Calculated properties

1. Pd substituting for one Ta atom at a depth of 3.3 Å in Si-terminated TaSi₂(10-12): rev-vdW-DF2 (remark: this method missed its lab check on pure metals) substitution energy (Pd taken from solid Pd, Ta returned to solid Ta) 1.38 eV, segregation energy (from the like site 4.2 Å deep, negative if this site is favored) -0.44 eV
2. 4H-silicon carbide, Agᵢ defect, 4H, q = 0, S = 1/2, approx. Cs point group: r²SCAN on HSE06 geometries (remark: this charge is never the stable one) net spin on all the Ag atoms 0.01 electrons, net spin on all the C atoms 0.40 electrons, net spin on all the Si atoms 0.58 electrons
3. gas-phase dissociative ionization e⁻ + ScH(NEtMe)2 → Sc(NEtMe)2 + H⁺ + 2 e⁻: ωB97M-V//ωB97X-D3(BJ) (remark: not checked against measurements) thermochemical threshold energy at 0 K 16.69 eV
4. BN in F-43m, O on N's site next to Si on B's site, charge +1, spin 1/2, about Cs symmetry, nucleus: B with 3 N at 1.51 to 1.56 Å, with the most spin: r²SCAN on HSE06 geometries (remark: this charge is never the stable one) quadrupole coupling eQVzz/h of ¹¹B 1.19 MHz, net spin on the atom (in its Voronoi cell) 0.366 electrons
5. Pca2_1 ZrO₂:(La,Sc) with 3.12% La and 3.12% Sc on the cation sublattice and 1.56% charge-compensating V_O on the O sublattice, stress-free boundary conditions, one quasirandom Zr₃₀LaScO₆₃ simulation cell, whole-cell polarization switching that swaps polar and spacer layers: r²SCAN+rVV10 mean travel of the anions relative to the cations 0.529 Å, effective charge of an anion over its travel -1.96 e
6. grain-boundary diffusion of H in the fcc Cu Σ5 (001) twist boundary: r2SCAN (remark: this method missed its lab check) energy of the substitutional H above the most stable state of H there 0.61 eV, energy of the interstitial H above the most stable state of H there 0.00 eV
7. Ge-doped rocksalt ZnO with Ge on 4.17% of cation sites and charge-compensating cation vacancies on 4.17%, zero stress, one Zn₄₄Ge₂O₄₈ special quasirandom structure (SQS): r²SCAN+rVV10 volume per cation site 19.17 Å³
8. M-phase (P21/c) ZrO₂ (-101) film with 8 layers of metal ions and vacuum on both sides, 3 NH₃ adsorbed on each surface per 35 Å² cell: one-shot HSE06 on r²SCAN+rVV10 orbitals and geometries (remark: not checked against measurements; the lowest empty level may be a vacuum state; sensitive to the arrangement of H; the k-mesh can miss a band edge) electron affinity (mean of both faces) 0.65 eV
9. wurtzite AlN in P63mc, Be on Al's site next to C on N's site, charge +4, C1 symmetry: HSE06 at r²SCAN's lattice mean distance from C to 2 N neighbours (for the defect's C, 72-site cell, one k-point) 1.390 Å, mean distance from Be to 2 N neighbours (for the defect's Be, 72-site cell, one k-point) 1.676 Å
10. w-AlN:(Ti,C) with Ti substituting 8.33% of cations and C substituting 8.33% of anions, σ = 0, Al₄₄Ti₄C₄N₄₄ SQS (one configuration), lowest path found for P reversal of 48 f.u., no constraint on the path: HSE06 on r²SCAN+rVV10 geometries (remark: not checked against measurements) switching barrier 81.2 meV per formula unit
11. bare β-Ga2O3(010), ordered monolayer of the sulfonic acid C4H10O3S (R-SO3H → RSO3* + H*, R = butyl, H* on a surface anion), 2.91 molecules per nm², 2 per cell: rev-vdW-DF2 (remark: not checked against measurements; the uncoated surface has a lower, rebuilt form) reaction energy per molecule (from the uncoated surface and the gas, negative if favourable) -3.18 eV, reaction energy per area (from the uncoated surface and the gas, negative if favourable) -9.2 eV/nm²
12. cubic trimolybdenum silicide in Pm-3n, one P atom captured by the Mo monovacancy, P uptake from PH₃ with H₂ evolution, at a site bordered by 6 Mo and 3 Si, counting the cost of creating the vacancy by moving one Mo to its elemental phase: RPBE on rescaled r²SCAN geometries (remark: not checked against measurements) solution energy (without zero-point energy) 1.36 eV, solution energy (with zero-point energy from r2SCAN) 1.18 eV
13. amorphous indium gallium zinc oxide with an atomic ratio of In:Ga:Zn = 4:2:3, In atom (bonded to 5 O; 3.67 Å from the defect) at an O vacancy with one H 3.5 Å away (charge -1; as H on metal; the missing O was bonded to 3 In and 1 Zn; the metals nearest to the vacant site are In at 1.9 Å, In at 2.2 Å, In at 2.2 Å, In at 2.4 Å and Zn at 2.9 Å): HSE06 on r²SCAN geometries (remark: such values missed their lab check, which had only other elements; a learned potential made the glass; it may ionize in a larger cell; metals trap two of the electrons, and in HSE06 such forms are almost never as stable as charge +1) quadrupole coupling C_Q of ¹¹⁵In -82 MHz
14. hexagonal tantalum diboride in P6/mmm, interstitial C diffusion, at the energy maximum along the (001) in-plane migration path, C 2-fold coordinated by B: r2SCAN (remark: the real crystal is probably full of vacancies, unlike this ideal one) shortest C-B distance 1.44 Å, distance of C from the nearest ideal B site 0.91 Å, length of C's hop 1.07 Å
15. reaction ZrCpCl3* + Al* → ZrCpCl2* + AlCl* on Al-terminated D023-ZrAl3(110): rev-vdW-DF2 Zr-Cl distance in the transition state (breaking bond) 3.39 Å, Cl-Al distance in the transition state (forming bond) 2.74 Å, magnitude of the transition state's imaginary frequency (rigid slab) 91 cm-1, net Bader charge on the adsorbate in the transition state -0.98 e, zero-point correction to the forward barrier -0.02 eV
16. gallium nitride, Mg_Ga-In_Ga, charge 0, spin 1/2, about C1 symmetry, nucleus: Ga with 4 N at 1.91 to 1.96 Å, 1.91 Å from the atom with the most spin, the highest in isotropic coupling's size of 3 such: PBEsol on HSE06 geometries (remark: may not be the lowest state of this charge; the cell is far too small for this state; not a gapped ground state in this method; sensitive to the k-mesh; the isotropic part lacks core polarization) isotropic ⁶⁹Ga hyperfine coupling a -19.6 MHz, axial ⁶⁹Ga hyperfine coupling b (A∥ = a + 2b) 0.95 MHz
17. Al₂O₃/Al₀.₂₅Ga₀.₇₅N(0001), N vacancy with added F (charge +2; 1.4 Å into the Al0.25Ga0.75N from the interface at the Ga face (0001) of Al0.25Ga0.75N; nearest its centre are F at 0.0 Å, Al at 1.9 Å and Ga at 2.3 Å) in a stack: PBEsol on HSE06 geometries (remark: atoms' shifts narrowly missed their lab check; one small model of the interface; the glass has partly ordered) initial-state N 1s binding-energy shift caused by the defect (mean over 2 atoms 3.0 Å from the defect's centre) 0.77 eV, initial-state N 1s binding-energy shift caused by the defect (one atom 3.1 Å from the defect's centre) 1.03 eV, initial-state N 1s binding-energy shift caused by the defect (mean over 2 atoms 3.2 Å from the defect's centre) 1.01 eV, initial-state N 1s binding-energy shift caused by the defect (one atom 3.3 Å from the defect's centre, the lower in value of 2 sorts there) 0.98 eV, initial-state N 1s binding-energy shift caused by the defect (one atom 3.3 Å from the defect's centre, the higher in value of 2 sorts there) 1.05 eV, initial-state O 1s binding-energy shift caused by the defect (one atom 3.3 Å from the defect's centre) 0.94 eV
18. bond cleavage in AlH(CH₃)₂* yielding AlH(CH₃)* and CH₃* on the Al-terminated θ-CuAl₂(001) facet with a pre-existing I adlayer of 6.8 atoms per nm², in-plane cell area 1.46 nm²: RPBE//rev-vdW-DF2 (remark: the surface itself rearranges) reverse activation barrier from the separately adsorbed products 1.12 eV, energy of the transition state relative to the gas-phase reactant 1.22 eV
19. the gas-phase oxidative addition Ir(hfac)(CO)2 + H2O → IrH(hfac)(OH)(CO)2, hfac: hexafluoroacetylacetonate: ωB97X-D3(BJ) reaction entropy at 298 K and 1 bar -147.0 J/(mol K), zero-point contribution to the reaction enthalpy 4.7 kJ/mol
20. HZO in Pc, V_O-Si_Hf, O position, neighbour shell 2 Hf + 1 Zr averaging 2.11 Å, spin moment 1 μB at q = +1, 0 μB at q = 0, metastable at q = +1: DD-r²SCAN (remark: it has rearranged away from the named sites; one charge is never the lowest (negative U)) mass-weighted displacement ΔQ between the charge states (+1/0) 3.30 amu^½ Å, largest displacement of an atom between the charge states (+1/0) 0.31 Å
21. Ni(CO)₄ on the Al/Ni-terminated (110) surface of NiAl at an initial H coverage of 10.7 atoms nm⁻², in-plane cell area 0.94 nm²: rev-vdW-DF2 (remark: the layer rearranges into a higher form than its reference, and a lower one may exist) shortest bond from adsorbate Ni to surface Ni 2.54 Å, shortest bond from adsorbate Ni to surface Al 2.60 Å, shortest bond from adsorbate C to surface Ni 1.81 Å, longest Ni-C bond length within the adsorbate 2.13 Å, longest C-O bond length within the adsorbate 1.17 Å
22. suspended 6-cation-layer-thick membrane cut parallel to the (010) plane of polar orthorhombic HfO₂ (Pmn2_1), indexing cell 3.4 Å × 5.1 Å × 3.8 Å, H₂O uptake of 2 per 26 Å² per side: r²SCAN+rVV10 (remark: not checked against measurements) mean bond length of H2O bound to 1 cation (at the surface) 2.26 Å, mean Bader charge of H2O bound to 1 cation (at the surface) 0.01 e
23. short-circuited TiN(111)/ZnO(0001)/TiN(111) capacitor with a wurtzite film and Ti-terminated electrodes, 8 cation planes thick, rock-salt TiN strained to fit the film, single domain, at the interface that the polarization points toward: r²SCAN+rVV10 (remark: not checked against measurements; an interface reacted; the film reconstructed here) areal density of contacts from the film's O to the electrode's Ti 19.0 per nm², shortest length of contacts from the film's O to the electrode's Ti 1.92 Å, mean length of contacts from the film's O to the electrode's Ti 1.98 Å, areal density of contacts from the film's Zn to the electrode's Ti 25.3 per nm², shortest length of contacts from the film's Zn to the electrode's Ti 2.60 Å, mean length of contacts from the film's Zn to the electrode's Ti 2.88 Å
24. step Ru(chd)(CO)₃* → Ru(cyclo[CH₂CHCHCHCHCH])(CO)₃* + H* on an Ru(10-15) slab carrying 5.9 preadsorbed NH per nm², 1.69 nm² cell, chd: 1,3-cyclohexadiene: RPBE//rev-vdW-DF2 (remark: the layer rearranges into a higher form than its reference, and a lower one may exist; the search may have missed a lower arrangement of the layer; DFT didn't follow the whole path) energy of the transition state relative to the gas-phase reactant 1.21 eV
25. gaseous C6HF5, name: pentafluorobenzene: binary-encounter-Bethe (BEB) theory on G0W0 levels//ωB97X-D3(BJ) (remark: not checked against measurements) total electron-impact ionization cross section at 70 eV 15.0 Å², total electron-impact ionization cross section at 100 eV 15.7 Å², total electron-impact ionization cross section at 200 eV 13.9 Å², total electron-impact ionization cross section at 500 eV 8.94 Å², total electron-impact ionization cross section at 1000 eV 5.63 Å²
26. hexagonal cobalt in P6₃/mmc, Sb replacing Co at the 1/3⟨11-20⟩(0001) edge dislocation, b = 1/3⟨11-20⟩, ξ ∥ ⟨1-100⟩, gliding on (0001), periodic images of the defect 8.7 Å apart along the line: RPBE (remark: the same calculation in r2SCAN missed its lab check in other metals) binding energy to the dislocation (positive if they attract) 0.51 eV
27. sapphire (alumina), vanadium substituting for Al, spin state with total moment 2 μB for defect charge 0 and 3 μB for defect charge -1: DD-r²SCAN (remark: such values missed their lab check) emission width at 0 K (electron capture at charge 0) 0.79 eV, emission width at 0 K (hole capture at charge -1) 0.78 eV
28. Ta2AlC in P63/mmc, Be migration by the vacancy mechanism, on Al's site, paired with a vacancy of Al: optB86b-vdW on r²SCAN geometries (remark: the same calculation in r2SCAN missed its lab check) activation energy of diffusion at a fixed vacancy concentration 0.74 eV
29. first intermediate in the aqueous cleavage of the Si-Si bond of Si(OH)3-Si(SiH3)3 (a cluster model of silicon) by HF, 3 further explicit waters, etchant at 1 mol/L, associative path; at this point: adduct: B3LYP-D4/C-PCM Si-Si distance (bond to the leaving group) 2.358 Å, Si-F distance (new bond) 1.766 Å, angle between the new bond and the bond to the leaving group 89 degrees
30. amorphous SiO₂ with 4.1 OH/nm², band of the scissor of CH2 bonded to C and O (mixed with the antisymmetric deformation of CH3 bonded to C; one mode per cell) at the reacting site after the step O-H* + SiMe3(OEt) → O-SiMe2(OEt)* + CH4, in-plane cell area of 1.5 nm²: PBEsol (remark: not checked against measurements; one small patch, and a learned potential made the glass; the product may have lower forms; rough, from few k-points) infrared intensity (per cell, summed over both in-plane directions) 4.6 km/mol
31. cadmium telluride, V_Cd defect, spin state with total moment 1 μB for defect charge -1 and 0 μB for defect charge -2: HISS (remark: one charge is never the lowest (negative U); from an extrapolated curve; such barriers missed their lab check, and real ones can be far lower) Marcus capture barrier (electron capture at charge -1) 0.63 eV, classical capture barrier from the configuration-coordinate curves (hole capture at charge -2) 0.15 eV, Marcus capture barrier (hole capture at charge -2) 0.04 eV
32. a-In-Ga-O (cation ratio In:Ga = 1:1), In atom (bonded to 5 O; 3.20 Å from the defect) at an O vacancy holding two H (charge 0; as two H on metals; the missing O was bonded to 3 Ga; nearest metals Ga at 1.6 Å, Ga at 2.1 Å, Ga at 2.4 Å, In at 3.3 Å and Ga at 3.4 Å): LAK on r²SCAN geometries (remark: such values missed their lab check, which had only other elements; a learned potential made the glass; includes a lasting rearrangement of the glass) quadrupole coupling C_Q of ¹¹⁵In -275 MHz